Calculated properties

- Rh2YSi2 [I4/mmm, no. 139]: r2SCAN meta-GGA N(EF) 0.45 per eV per atom
- ZnGaAl2 [P63/mmc]: r2SCAN meta-GGA N(EF) 0.32 per eV per atom
- AuSb2Se [Pmmm]: r2SCAN meta-GGA N(EF) 0.39 per eV per atom
- NbVB3 [Cmcm]: r2SCAN meta-GGA N(EF) 0.36 per eV per atom
- V3La5O7S6 [Pmmn, no. 59]: r2SCAN meta-GGA N(EF) 0.31 per eV per atom
- Ag3Y2 [Fdd2, no. 43]: r2SCAN meta-GGA N(EF) 0.90 per eV per atom
- InZn2Cu [P21/m, no. 11]: r2SCAN meta-GGA N(EF) 0.29 per eV per atom
- Ge2AsTe3 [Immm]: r²SCAN+rVV10 N(EF) 0.46 per eV per atom